First-principles data

| crystal | system | method | remark | energy relative to the polar Pca21 film [meV per formula unit] |
|---|---|---|---|---|
| polar orthorhombic (Pca21) Hf0.5Zr0.5O2 | clamped to the polar phase's (001) plane at -2% biaxial strain, in its own lowest orientation, one quasi-random Hf16Zr16O64 cell | HSE06 on r²SCAN+rVV10 geometries | not checked against measurements | -27.1 |
| HfO$_2$:Ca (3.12 cat%) in the monoclinic P21/c phase with compensating V_O on 1.56% of sites | in-plane lattice fixed to the polar phase's (111) plane at -1% biaxial strain, most stable orientation of this phase, one Hf$_{31}$CaO$_{63}$ special quasirandom structure | DFT-LDA | not checked against measurements; the monoclinic phase is strongly distorted | 44.3 |
| P21/c ZrO$_2$ | on a (001) polar-phase template at +2% epitaxial strain, each phase in its own minimum-energy orientation | HSE06 on r²SCAN+rVV10 geometries | not checked against measurements | -100.4 |
| monoclinic (P21/c) ZrO2 with Mg on 3.12% of the cation sites and compensating vacancies on 1.56% of the O sites | clamped to the polar phase's (111) plane at -1% biaxial strain, in its own lowest orientation, one quasi-random Zr31MgO63 cell | HSE06 on r²SCAN+rVV10 geometries | not checked against measurements; the monoclinic phase is strongly distorted | 3.6 |
| Hf$_{0.5}$Zr$_{0.5}$O$_2$ in the antipolar Pbca structure with a cation-site Ti doping level of 6.25% | in-plane lattice fixed to the polar phase's (111) plane at -1% biaxial strain, most stable orientation of this phase, one Hf$_{15}$Zr$_{15}$Ti$_2$O$_{64}$ special quasirandom structure | HSE06 on r²SCAN+rVV10 geometries | not checked against measurements | -12.4 |
| polar o-Hf$_{0.5}$Zr$_{0.5}$O$_2$ with 3.12% of the cations replaced by Mg and 1.56% of the O sites left vacant as compensation | in-plane lattice fixed to the polar phase's (001) plane at +2% biaxial strain, most stable orientation of this phase, one Zr$_{16}$Hf$_{15}$MgO$_{63}$ special quasirandom structure | r²SCAN+rVV10 | not checked against measurements | -14.5 |
| polar o-ZrO$_2$ with 6.25% of the cations replaced by Sc and 1.56% of the O sites left vacant as compensation | in-plane lattice fixed to the polar phase's (001) plane at +2% biaxial strain, most stable orientation of this phase, one Zr$_{30}$Sc$_2$O$_{63}$ special quasirandom structure | r2SCAN meta-GGA | not checked against measurements | -13.6 |
| polar orthorhombic (Pca21) HfO2 with Mg on 3.12% of the cation sites and compensating vacancies on 1.56% of the O sites | clamped to the polar phase's (111) plane at -2% biaxial strain, in its own lowest orientation, one quasi-random Hf31MgO63 cell | r2SCAN meta-GGA | not checked against measurements | 0.0 |
| Al-doped antipolar orthorhombic Pbca HfO$_2$ with 6.25% Al on the cation sites and 1.56% charge-compensating O vacancies on the O sites | in-plane lattice fixed to the polar phase's (111) plane at +1% biaxial strain, most stable orientation of this phase, one Hf$_{30}$Al$_2$O$_{63}$ special quasirandom structure | DFT (PBEsol) | not checked against measurements | 3.2 |
| Y/Ta co-substituted ZrO$_2$ (monoclinic, P21/c) with cation fractions of 6.25% and 6.25%, respectively | in-plane lattice fixed to the polar phase's (001) plane at 0% biaxial strain, most stable orientation of this phase, one Zr$_{28}$Y$_2$Ta$_2$O$_{64}$ special quasirandom structure | r²SCAN+rVV10 | not checked against measurements | -24.7 |
| polar o-ZrO$_2$ with 3.12% of the cations replaced by Ca and 1.56% of the O sites left vacant as compensation | in-plane lattice fixed to the polar phase's (001) plane at +1% biaxial strain, most stable orientation of this phase, one Zr$_{31}$CaO$_{63}$ special quasirandom structure | r²SCAN+rVV10 | not checked against measurements | -5.4 |
| t-phase Hf$_{0.5}$Zr$_{0.5}$O$_2$ (P42/nmc) with 6.25% Sc (cation-site basis) and 1.56% compensating O vacancies (O-site basis) | in-plane lattice fixed to the polar phase's (001) plane at 0% biaxial strain, most stable orientation of this phase, one Hf$_{15}$Zr$_{15}$Sc$_2$O$_{63}$ special quasirandom structure | HSE06 on r²SCAN+rVV10 geometries | the same calculation in r2SCAN+rVV10 missed its lab check | 42.6 |
| tetragonal P42/nmc Hf$_{0.5}$Zr$_{0.5}$O$_2$ with Ge substituting 6.25% of the cations | in-plane lattice fixed to the polar phase's (111) plane at 0% biaxial strain, most stable orientation of this phase, one Hf$_{15}$Zr$_{15}$Ge$_2$O$_{64}$ special quasirandom structure | r2SCAN meta-GGA | the same calculation in r2SCAN+rVV10 missed its lab check; the tetragonal cell has distorted in this method | 6.4 |
| polar orthorhombic (Pca21) HfO2 with Si on 6.25% of the cation sites | clamped to the polar phase's (111) plane at -1% biaxial strain, in its own lowest orientation, one quasi-random Hf30Si2O64 cell | DFT (PBEsol) | not checked against measurements | 0.0 |
| Sr-doped antipolar orthorhombic Pbca ZrO$_2$ with 3.12% Sr on the cation sites and 1.56% charge-compensating O vacancies on the O sites | in-plane lattice fixed to the polar phase's (001) plane at 0% biaxial strain, most stable orientation of this phase, one Zr$_{31}$SrO$_{63}$ special quasirandom structure | DFT-LDA | not checked against measurements | -11.1 |
| Hf$_{0.5}$Zr$_{0.5}$O$_2$ in the antipolar Pbca structure with a cation-site Si doping level of 6.25% | in-plane lattice fixed to the polar phase's (111) plane at -2% biaxial strain, most stable orientation of this phase, one Hf$_{15}$Zr$_{15}$Si$_2$O$_{64}$ special quasirandom structure | HSE06 on r²SCAN+rVV10 geometries | not checked against measurements | 16.0 |
| tetragonal P42/nmc ZrO$_2$ with Ge substituting 6.25% of the cations | in-plane lattice fixed to the polar phase's (001) plane at -2% biaxial strain, most stable orientation of this phase, one Zr$_{30}$Ge$_2$O$_{64}$ special quasirandom structure | HSE06 on r²SCAN+rVV10 geometries | the same calculation in r2SCAN+rVV10 missed its lab check | -21.0 |
| Ba-doped antipolar orthorhombic Pbca HfO$_2$ with 3.12% Ba on the cation sites and 1.56% charge-compensating O vacancies on the O sites | in-plane lattice fixed to the polar phase's (111) plane at -1% biaxial strain, most stable orientation of this phase, one Hf$_{31}$BaO$_{63}$ special quasirandom structure | DFT (PBEsol) | not checked against measurements | -21.9 |
| tetragonal (P42/nmc) ZrO2 with Si on 6.25% of the cation sites | clamped to the polar phase's (111) plane at +1% biaxial strain, in its own lowest orientation, one quasi-random Zr30Si2O64 cell | DFT (PBEsol) | the same calculation in r2SCAN+rVV10 missed its lab check; the polar phase is strongly distorted; the tetragonal cell is distorted, and is tetragonal only on average | -28.7 |
| polar orthorhombic (Pca21) Hf0.5Zr0.5O2 with Gd on 6.25% of the cation sites and compensating vacancies on 1.56% of the O sites | clamped to the polar phase's (111) plane at +2% biaxial strain, in its own lowest orientation, one quasi-random Hf15Zr15Gd2O63 cell | r²SCAN+rVV10 | not checked against measurements | 0.0 |
| ZrO$_2$:Al (6.25 cat%) in the monoclinic P21/c phase with compensating V_O on 1.56% of sites | in-plane lattice fixed to the polar phase's (001) plane at -2% biaxial strain, most stable orientation of this phase, one Zr$_{30}$Al$_2$O$_{63}$ special quasirandom structure | DFT (PBEsol) | not checked against measurements | -33.3 |
| P21/c HfO$_2$ | on a (101) polar-phase template at -1% epitaxial strain, each phase in its own minimum-energy orientation | DFT (PBEsol) | not checked against measurements; the monoclinic phase is strongly distorted | 46.8 |
| t-phase Hf$_{0.5}$Zr$_{0.5}$O$_2$ (P42/nmc) with 6.25% Ga (cation-site basis) and 1.56% compensating O vacancies (O-site basis) | in-plane lattice fixed to the polar phase's (111) plane at +1% biaxial strain, most stable orientation of this phase, one Hf$_{15}$Zr$_{15}$Ga$_2$O$_{63}$ special quasirandom structure | r²SCAN+rVV10 | this method missed its lab check; the tetragonal cell is distorted, and is tetragonal only on average | 12.7 |
| monoclinic (P21/c) ZrO2 with Y on 6.25% of the cation sites and compensating vacancies on 1.56% of the O sites | clamped to the polar phase's (001) plane at +1% biaxial strain, in its own lowest orientation, one quasi-random Zr30Y2O63 cell | HSE06 on r²SCAN+rVV10 geometries | not checked against measurements | -49.2 |